r²SCAN predicts that Al5NiTa2Ti2 (P4mm, No. 99) has a density of states within about 0.2 eV of the Fermi energy of 0.544 states/eV per atom.
LDA gives MnNbS4 (Amm2) (+2.4% biaxial strain in the (100) plane) a maximum site-projected spin moment of 2.339 Bohr magnetons.
r²SCAN gives BaSn5 (P6/mmm) (remark: doubtful) a density of states within about 0.2 eV of the Fermi energy of 0.546 states/eV per atom.
optB88-vdW predicts that ordered Cs0.5Rb0.5CuHfN2 (I-42m, No. 121) (ε_biax = +0.5% in the (001) plane) has a theoretical bandgap energy of 0.32 eV.
GGA-PBEsol predicts that CN4Ti5 (C2/m, No. 12) (ε_biax = -3% in the (001) plane) has an average volume per atom of 9.0 A^3/atom.
PET-OMat-S (machine-learned potential) predicts that As3CsCu4 (P4/mmm, No. 123) has a bulk modulus K of 37 GPa.
GGA-PBE gives NbO4V (Pc, No. 7) (ε_biax = +1.6% in the (001) plane) a density of states within about 0.4 eV of the Fermi energy of 0.372 states/eV per atom, a spin polarisation of the electronic states near the Fermi level of 75.21 % and a maximum site-projected spin moment of 1.605 Bohr magnetons.
GLLB-SC predicts that ordered Sn0.5Ge0.5Se0.25Te0.75 (Cm, No. 8) (uniaxially strained by +1.5% along [001]) has a hole effective mass mh* harmonically averaged over directions of 0.316 m_0.
r2SCAN+D3(BJ)-ATM gives Br4CsI2NaPd (I-4m2, No. 119) (under 1.5 GPa) an average volume per atom of 31.6 A^3/atom.
GGA-PBEsol predicts that ordered ScIn0.5Ga0.5O3 (R3, No. 146) (ε_biax = -2% in the (11-20) plane) (remark: doubtful) has a hole effective mass mh* harmonically averaged over directions of 1.841 m_0.
GGA-PBEsol gives CaC2-type barium dioxide a lowest optical-branch frequency at the BZ center (negative for an imaginary mode) of 162.8 cm^-1, a mean high-frequency relative permittivity of 3.670, a polarization-averaged long-wavelength refractive index of 1.916 and a birefringence (ne − no) of 0.078. Experiment gives it a refractive index of 1.775 (at 589 nm, middle principal value).
GGA-PBE predicts that LuNi3Sb3Y2 (P3m1, No. 156) (uniaxially strained by -1% along [11-20]) has a mean transverse strain ε_trans of 0.261 %.
GGA-PBEsol gives Ba2O6PbSn (P4/mmm, No. 123) (uniaxially strained by +1.5% along [100]) a strain energy of 1.919 meV atom⁻¹ and a σ (uniaxial, tension positive) of 2.850 GPa.
GGA-PBEsol gives ordered AgAl0.5Ga0.5Se2 (I-4, No. 82) a formation energy per atom of -0.49 eV/atom.
GFN1-xTB (tight binding) predicts that rutile titanium(IV) oxide (uniaxial ε_[001] = +2%, ε⊥ = 0) has a strain energy of 3.484 meV atom⁻¹ and a σ (uniaxial, tension positive) of 5.825 GPa.
r²SCAN gives AsPZn3 (Cmme, No. 67) (under 8 GPa) a density of states within about 0.2 eV of the Fermi energy of 0.112 states/eV per atom.
GGA-PBE gives Co2Fe3Ni (Cmmm, No. 65) a density of states within about 0.2 eV of the Fermi energy of 1.006 states/eV per atom, a spin polarisation of the electronic states near the Fermi level of -70.82 % and a maximum site-projected spin moment of 2.807 Bohr magnetons.
vdW-DF-cx gives B3In2N5 (Fmm2, No. 42) a theoretical bandgap energy of 1.60 eV.
optB88-vdW gives GaAlAsSb (P3m1) (+2% biaxial strain in the (0001) plane) an average volume per atom of 27.8 A^3/atom.
GGA-PBE gives PbSnZn2 (Pm, No. 6) (ε_biax = -1% in the (001) plane) an average volume per atom of 22.7 A^3/atom.
MACE-MPA-0 (machine-learned potential) predicts that ordered Sr0.5Ca0.5TiO3 (I-42m, No. 121) (+3% shear deformation between [100] and [001]) has a lowest optical-branch frequency at the BZ center (negative for an imaginary mode) of -52.05 cm^-1.
GGA-PBE predicts that FePd (R-3m) (-3% biaxial strain in the (10-10) plane, other dimensions held) has an average nearest-neighbor distance of 2.613 Å, a minimum first-shell distance around Fe of 2.613 Å and a longest Fe bond length in the first coordination shell of 2.708 Å.
rev-vdW-DF2 predicts that C5GeSi4Sn2 (P3m1, No. 156) has a formation energy per atom of 0.16 eV/atom.
r²SCAN predicts that BiO6Pb2Ta (Pmm2, No. 25) has an electron effective mass of 0.56 m_0.